| compound | symmetry | functional | result |
|---|---|---|---|
| CuLa$_2$O$_6$Sn | P2$_1$/m | r2SCAN+U | Cu-projected spin moment magnitude from a calculation with spin-orbit coupling 0.62 μ_B |
| NiPd2I6 | C2/m | r2SCAN+U+rVV10 | Ni-projected spin moment magnitude from a calculation with spin-orbit coupling 1.50 μ_B |
| Ni2IrPt | P4/mmm | DFT-r2SCAN | Ni-projected spin moment magnitude from a calculation with spin-orbit coupling 0.75 μ_B |
| Ba$_4$LiO$_{12}$Pu$_3$ | C2/m | r2SCAN+U | Pu-projected spin moment magnitude from a calculation with spin-orbit coupling 2.51 μ_B; total spin magnetic moment with spin-orbit coupling 2.85 μB per formula unit |
| Ga$_2$Mn$_2$Sn | C2/m | DFT-r2SCAN | Mn-projected spin moment magnitude from a calculation with spin-orbit coupling 3.36 μ_B |
| NpO$_6$U$_2$ | P-3m1 | r2SCAN+U | U-projected spin moment magnitude from a calculation with spin-orbit coupling 1.59 μ_B; Np-projected spin moment magnitude from a calculation with spin-orbit coupling 2.59 μ_B; total spin magnetic moment with spin-orbit coupling 6.65 μB per formula unit |
| CoIrSc | Imma | DFT-r2SCAN | Sc-projected spin moment magnitude from a calculation with spin-orbit coupling 0.15 μ_B; Co-projected spin moment magnitude from a calculation with spin-orbit coupling 1.83 μ_B; Ir-projected spin moment magnitude from a calculation with spin-orbit coupling 0.29 μ_B; total spin magnetic moment with spin-orbit coupling 1.78 μB per formula unit |
| F$_6$KTl$_2$W | P2$_1$/c | r2SCAN+U | W-projected spin moment magnitude from a calculation with spin-orbit coupling 1.49 μ_B; total spin magnetic moment with spin-orbit coupling 2.96 μB per formula unit |
| BiCmRu$_2$O$_7$ | Imma | DFT-r2SCAN | abs(m$_s$) on Cm (SOC) 6.08 μ_B; Ru-projected spin moment magnitude from a calculation with spin-orbit coupling 1.06 μ_B |
| GeK$_3$S$_8$U$_3$ | R-3m | r2SCAN+rVV10 | U-projected spin moment magnitude from a calculation with spin-orbit coupling 2.00 μ_B; total spin magnetic moment with spin-orbit coupling 6.65 μB per formula unit |
| CoCr$_5$Ir$_6$ | Immm | DFT-r2SCAN | Co-projected spin moment magnitude from a calculation with spin-orbit coupling 1.92 μ_B |
| Ce$_2$Cl$_5$I | Pm | r2SCAN+U | Ce-projected spin moment magnitude from a calculation with spin-orbit coupling 0.98 μ_B; total spin magnetic moment with spin-orbit coupling 1.98 μB per formula unit |